Computed values

Calculations on Ta5Al4 (space group P63/mcm, hexagonal) with r²SCAN yield an electronic DOS at the Fermi energy of 0.33 per eV per atom.

With r²SCAN, we obtain for Nb2Fe3Pt (space group P63/mmc, hexagonal) an electronic DOS at the Fermi energy of 1.11 per eV per atom.

Calculations on Y2PtAl3 (space group P63/mmc, hexagonal) with r²SCAN yield an electronic DOS at the Fermi energy of 0.75 per eV per atom.

With r²SCAN, we obtain for PdPtGa4 (space group P4/mmm, tetragonal) an electronic DOS at the Fermi energy of 0.35 per eV per atom.

With r²SCAN, we obtain for Mg2AgAl (space group Cmcm) an electronic DOS at the Fermi energy of 0.27 per eV per atom.

Calculations on BaPtAu3 (space group P63/mmc, hexagonal) with r²SCAN yield an electronic DOS at the Fermi energy of 0.31 per eV per atom.

With r²SCAN, we obtain for ScCo2GaC (space group Cmcm, orthorhombic) an electronic DOS at the Fermi energy of 0.59 per eV per atom.

Calculations on Sr2Au6Si3 (space group P-62m, hexagonal) with r²SCAN yield an electronic DOS at the Fermi energy of 0.46 per eV per atom.

With r²SCAN, we obtain for Ba8Sr6Ni (space group R-3, rhombohedral) an electronic DOS at the Fermi energy of 0.84 per eV per atom.

With r²SCAN, we obtain for Ni5Ga2Sb (space group I4/mmm, tetragonal) an electronic DOS at the Fermi energy of 0.46 per eV per atom.

Calculations on Ac2MnScO6 (space group P4/mmm, tetragonal) with r²SCAN+U yield an electronic DOS at the Fermi energy of 0.056 per eV per atom.

Calculations on Ti5IrGa2 (space group I4/mmm, tetragonal) with r²SCAN yield an electronic DOS at the Fermi energy of 0.52 per eV per atom.

Calculations on Ca2YMgS4 (space group P2/m, monoclinic) with r²SCAN yield an electronic DOS at the Fermi energy of 0.23 per eV per atom.

With r²SCAN, we obtain for YScPd4Sn2 (space group R-3m, rhombohedral) an electronic DOS at the Fermi energy of 0.46 per eV per atom.

Calculations on Hf2Ti3Ga4 (space group P21/c, monoclinic) with r²SCAN yield an electronic DOS at the Fermi energy of 0.56 per eV per atom.

Calculations on Y3Pd4 (space group R-3, rhombohedral) with r²SCAN yield an electronic DOS at the Fermi energy of 0.39 per eV per atom.

Calculations on YCu10Zn2 (space group Fmmm, orthorhombic) with r²SCAN yield an electronic DOS at the Fermi energy of 0.35 per eV per atom.

With r²SCAN, we obtain for TiTaCrIr (space group F-43m, cubic) an electronic DOS at the Fermi energy of 0.22 per eV per atom.

Calculations on NiMo3S4 (space group P-1, triclinic) with r²SCAN yield an electronic DOS at the Fermi energy of 0.35 per eV per atom.

Calculations on Hf4Ir7Ga6 (space group Im-3m, cubic) with r²SCAN yield an electronic DOS at the Fermi energy of 0.74 per eV per atom.

With r²SCAN, we obtain for PdAgZn4 (space group F-43m, cubic) an electronic DOS at the Fermi energy of 0.30 per eV per atom.

Calculations on V10Ge3Si3 (space group Fmm2, orthorhombic) with r²SCAN yield an electronic DOS at the Fermi energy of 0.39 per eV per atom.

With r²SCAN, we obtain for Ti2AlB2 (space group Cmmm) an electronic DOS at the Fermi energy of 0.33 per eV per atom.

With r²SCAN, we obtain for La6Ag2N (space group P21/c, monoclinic) an electronic DOS at the Fermi energy of 0.89 per eV per atom.